* ordered K₀.₅Na₀.₅CaCl₃ (space group No. 146): derived from a switching path (energies and Berry phases in r2SCAN) Esw,ideal/(P/ε_0) 7.40 %, polar well depth as a percentage of the barrier height 100 %
* AgCd2IO6 (space group R3): derived from a switching path (energies and Berry phases in r2SCAN) Esw,ideal/(P/ε_0) 4.25 %, polar well depth as a percentage of the barrier height 48 %